Simulation summary

| Crystal | Symmetry | Case | Theory | Remark | Result | experiment |
|---|---|---|---|---|---|---|
| ZrSeTe | P-6m2, No. 187 | - | r2SCAN+rVV10 | doubtful | density of states within about 0.2 eV of the Fermi level 0.284 states/eV per atom | - |
| HfSn2SiO8 | Cmm2, No. 35 | - | PBEsol | - | lattice constant a 6.555 Å; lattice constant b 6.570 Å; lattice constant c 6.173 Å; density 7.145 g/cm³; mean distance to the nearest neighbour 1.909 Å | - |
| Rb2CO3 | P6_3/mcm, No. 193 | - | rSCAN | - | formation energy -1.83 eV/atom | Rb2CO3 (P21/c): formation enthalpy = -269.6 kcal/mol, or -1.949 eV/atom (298 K) |
| TaCoGe2Si2 | R3m | - | WC | - | computed band gap 0.00 eV | - |
| NbW3S8 | - | atomically thin sheet, uniaxial strain of +2.4% parallel to the shortest primitive vector, no Poisson relaxation | GFN1-xTB (tight binding) | - | density of states within about 0.2 eV of the Fermi level 0.496 states/eV per atom; energy relative to the unstrained cell 4.791 meV/atom; uniaxial stress, positive in tension 2.143 N/m | - |
| Eu3O2S | P-3m1, No. 164 | - | MACE-MPA-0 (machine-learned potential) | - | bulk modulus 76 GPa | - |
| cubic perovskite AlBiO3 | - | - | r2SCAN+rVV10 | - | volume 10.5 Å³/atom | - |
| Fe3PtNi8 | Pmmm, No. 47 | +3% equibiaxial strain in (001) | PBEsol | - | computed band gap 0.00 eV | - |
| LiMoPO5 | Pnma, No. 62 | - | CHGNet 0.3.0 (machine-learned potential) | - | volume 11.7 Å³/atom | - |
| Cs4PbCl6 | R-3c, No. 167 | -0.8% equibiaxial strain in (11-20) | PET-OMAD-S (machine-learned potential) | - | volume 36.4 Å³/atom | - |
| TaWS3Se | P3m1, No. 156 | - | PBE+D3(BJ) | - | formation energy -0.97 eV/atom | - |
| ZrSi5N8 | Pm, No. 6 | - | PBEsol | doubtful: it includes the strain energy of another functional's geometry | formation energy -1.16 eV/atom | - |